Computed values

the cesium aluminum fluoride CsAlF4 (#123) was studied in HSE06, where its calculated band gap equals 9.49 eV.

the lithium strontium arsenide LiSrAs (#62) was studied in HSE06, where its calculated band gap equals 1.69 eV.

BaMnZnAs2 (P4/nmm) was studied in HSE06, where its calculated band gap equals 0.65 eV.

Within r2SCAN, BaCdSi2O6 (C2/c) is found to have a calculated band gap of 4.32 eV.

ordered Cs0.5Li1.5Te (#129) was studied in an optimally tuned hybrid with spin-orbit coupling, where its calculated band gap equals 3.68 eV.

Tl2GeS3 (#2) was studied in HSEsol, where its calculated band gap equals 2.18 eV. Measurements on it find a band gap of 2.3 eV.

Within HSE06+D3, LuBi3O4Se2 (#8) is found to have a calculated band gap of 1.29 eV.

angelellite (Fe4O3(AsO4)2) was studied in r2SCAN, where its calculated band gap equals 1.56 eV.